Calculated properties

transition-state theory on rev-vdW-DF2//r2SCAN+rVV10 run on a-Al₂O₃ with a surface OH coverage of 7.2 per nm², bis(tert-butylimido)bis(dimethylamido)molybdenum adsorbed on a full inhibitor layer of acetylacetone (enol) (bound by Hacac + OH* → C5H7O2* + H2O; 3.6 per nm²), less one molecule per cell,, supercell area 1.11 nm², p_gas = 10 Pa (remark: not checked against measurements; crowded by its periodic images; one patch of a glass that a learned potential made; the slab has a lower form; with estimated vibrations) finished: log10 of the equilibrium fractional coverage by the intact molecule, ignoring reactions (250 °C) = -7.8
transition-state theory on HSE06-D3(BJ)//r2SCAN+rVV10 run on methylated amorphous SiO₂ with 2.8 × 10¹⁴ Si-CH₃/cm² and 1.4 × 10¹⁴ OH/cm² (SiOCH model), tricarbonyl(trimethylenemethane)ruthenium adsorbed on a full inhibitor layer of HCOOH (bound by HCOOH + OH* → CHO2* + H2O; 1.4 per nm²), supercell area 1.45 nm², p_gas = 10 Pa (remark: not checked against measurements; one patch of a glass that a learned potential made; the slab may have a lower form; with estimated vibrations) finished: log10 of the equilibrium fractional coverage by the intact molecule, ignoring reactions (250 °C) = -9.0
transition-state theory on optB88-vdW//r2SCAN+rVV10 run on NH₂/NH-terminated amorphous Si₃N₄ (4.3 NH₂/nm², 4.3 NH/nm²), hexamethyldisilazane adsorbed, supercell area 1.16 nm², p_gas = 10 Pa (remark: not checked against measurements; one patch of a glass that a learned potential made; the slab has a lower form) finished: log10 of the equilibrium fractional coverage by the intact molecule, ignoring reactions (250 °C) = -5.4
transition-state theory on rev-vdW-DF2//r2SCAN+rVV10 run on clean (110) surface of molybdenum, Mo(CO)6 adsorbed on a full inhibitor layer of benzenethiol (bound by PhSH → C6H5* + S* + ½ H2; 2.0 per nm²), less one molecule per cell,, supercell area 1.54 nm², p_gas = 10 Pa (remark: not checked against measurements; the adsorbed molecule has taken so much charge that it has all but reacted; with estimated vibrations) finished: log10 of the equilibrium fractional coverage by the intact molecule, ignoring reactions (250 °C) = 0.0
transition-state theory on rev-vdW-DF2//r2SCAN+rVV10 run on clean (110) surface of tungsten, tris(dimethylamino)silane adsorbed on a full inhibitor layer of aniline (bound by aniline → C6H6N* + ½ H2; 2.0 per nm²), less one molecule per cell,, supercell area 1.48 nm², p_gas = 10 Pa (remark: not checked against measurements; with estimated vibrations) finished: log10 of the equilibrium fractional coverage by the intact molecule, ignoring reactions (250 °C) = -3.7
transition-state theory on optB88-vdW//r2SCAN+rVV10 run on clean (111) surface of copper, HfCl4 adsorbed on a full inhibitor layer of 3-hexyne (bound by hexyne → C6H9* + ½ H2; 2.7 per nm²), less one molecule per cell,, supercell area 1.48 nm², p_gas = 10 Pa (remark: not checked against measurements; with estimated vibrations) finished: log10 of the equilibrium fractional coverage by the intact molecule, ignoring reactions (250 °C) = -2.4
transition-state theory on ωB97M-V//r2SCAN+rVV10 run on NH₂/H-terminated Si(100)-(2×1) (one of each per dimer, all NH₂ on the same side of the dimer row), butanethiol adsorbed, supercell area 1.18 nm², p_gas = 10 Pa (remark: not checked against measurements) finished: log10 of the equilibrium fractional coverage by the intact molecule, ignoring reactions (250 °C) = -7.6
transition-state theory on rev-vdW-DF2//r2SCAN+rVV10 run on bare Ru(0001), RuO4 adsorbed on a full inhibitor layer of 1,3-dimethylimidazol-2-ylidene (bound by IMe → C5H7N2* + ½ H2; 3.8 per nm²), 1.57 nm² cell, gas at 10 Pa (remark: not checked against measurements; the adsorbed precursor is ionized, so this holds only at about one per cell; with estimated vibrations) finished: log10 of the equilibrium fractional coverage by the intact molecule, ignoring reactions (250 °C) = 0.0
transition-state theory on rev-vdW-DF2//r2SCAN+rVV10 run on bare (100) face of TiN, dicarbonyl(cyclopentadienyl)cobalt adsorbed, supercell area 1.16 nm², p_gas = 10 Pa (remark: not checked against measurements; the adsorbed molecule has a nearly broken bond) finished: log10 of the equilibrium fractional coverage by the intact molecule, ignoring reactions (250 °C) = 0.0
transition-state theory on optB88-vdW//r2SCAN+rVV10 run on a-HfO₂ with a surface OH coverage of 6.7 per nm², BCl3 adsorbed, supercell area 1.19 nm², p_gas = 10 Pa (remark: not checked against measurements; includes a surface proton's move; one patch of a glass that a learned potential made) finished: log10 of the equilibrium fractional coverage by the intact molecule, ignoring reactions (250 °C) = 0.0
transition-state theory on r2SCAN+rVV10 run on a-Si₂N₂O (NH₂: 1.7 nm⁻², OH: 3.4 nm⁻², NH: 3.4 nm⁻²), tricarbonyl(trimethylenemethane)ruthenium adsorbed, supercell area 1.18 nm², p_gas = 10 Pa (remark: not checked against measurements; one patch of a glass that a learned potential made; the slab has a lower form) finished: log10 of the equilibrium fractional coverage by the intact molecule, ignoring reactions (250 °C) = -7.1
transition-state theory on rev-vdW-DF2//r2SCAN+rVV10 run on a-TiO₂ with a surface OH coverage of 4.1 per nm², tricarbonyl(trimethylenemethane)ruthenium adsorbed on a full inhibitor layer of trimethoxy(propyl)silane (bound by Si(nPr)(OMe)3 + H* → SiC5H13O2* + CH4O; 2.0 per nm²), less one molecule per cell,, supercell area 1.46 nm², p_gas = 10 Pa (remark: not checked against measurements; one patch of a glass that a learned potential made; with estimated vibrations) finished: log10 of the equilibrium fractional coverage by the intact molecule, ignoring reactions (250 °C) = -7.9